DFT results

r2SCAN run on TiIr3O8 (P2/m), +3% uniaxial strain along [001], other dimensions held finished: average DOS within approximately ±0.4 eV of the Fermi level = 0.407 states/eV per atom
GFN1-xTB (tight binding) run on Si2CGe (P-6m2) finished: average volume per atom = 25 Å3/atom
PET-OMat-S (machine-learned potential) run on NaCl, under uniaxial strain of +3% in the [111] direction, other dimensions fixed finished: energy difference ΔE with respect to the unstrained lattice = 2.476 meV atom⁻¹, uniaxial tensile stress (negative in compression) = 1.112 GPa
LDA run on In3GaSe3S (P3m1) finished: harmonic mean of the directional hole effective masses = 0.117 mₑ
r2SCAN run on TiBr3, atomically thin sheet, uniaxially strained by -1.5% along a shortest lattice vector finished: conduction band minimum below the vacuum level = 5.0 eV
PBE+D3(BJ) run on AsTaBr8 (P2/m) finished: theoretical density = 4.997 g/cm^3, mean nearest-neighbour distance = 2.518 angstrom, lattice parameter a = 6.030 angstrom, b-axis lattice constant = 7.419 angstrom, lattice parameter c = 6.664 angstrom, interaxial angle β in the conventional cell = 93.80 degrees
r2SCAN run on Ru3Ta (Pm-3m) finished: theoretical density = 13.79 g/cm^3, mean nearest-neighbour distance = 2.742 angstrom, lattice parameter a = 3.877 angstrom, mean bond length between the Ru site and its 12 nearest neighbours = 2.742 angstrom
MACE-MPA-0+D3(BJ) (machine-learned potential) run on In4TeSeS2 (P3m1) finished: enthalpy of formation = -0.5 eV per atom